At the LAK on r2SCAN geometries level, SiGe (F-43m) with Mn on 1.56% of the Ge sites (3.7×10²⁰ cm⁻³) (ordered alloy, periodic array of neutral dopants, at the undoped r2SCAN lattice, no spin-orbit coupling) (remark: not checked against measurements; its carriers are neither clearly free nor bound) shows an energy of the L valley above the CBM (undoped) of 0.451 eV and a dopant-induced change in the L-valley offset from the conduction band edge of 0.018 eV.
According to TASK on r2SCAN geometries, AlSb (F-43m) with S replacing 3.12% of the Sb atoms (5.4×10²⁰ cm⁻³) (ordered neutral dopants, r2SCAN+rVV10 lattice parameters of the pristine host, spin-orbit coupling neglected) (remark: not checked against measurements; its carriers are neither clearly free nor bound) has an energy of the L valley above the CBM (undoped) of 0.373 eV and an undoped-host Γ-valley offset E_Γ − E_c of 0.956 eV.
At the r2SCAN level, SiGe (F-43m) with Be replacing 1.56% of the Si atoms (3.7×10²⁰ cm⁻³) (ordered alloy, periodic dopants in charge state q = 0, undoped lattice parameters from r2SCAN, w/o SOC) (remark: not checked against measurements) shows an energy of the L valley above the CBM (undoped) of 0.421 eV and a dopant-induced change in the L-valley offset from the conduction band edge of -0.005 eV.
At the TASK on r2SCAN geometries level, SiGe (F-43m) with V replacing 1.56% of the Si atoms (3.7×10²⁰ cm⁻³) (ordered alloy, periodic dopants in charge state q = 0, undoped lattice parameters from r2SCAN, w/o SOC) (remark: not checked against measurements) shows an energy of the L valley above the CBM (undoped) of 0.541 eV.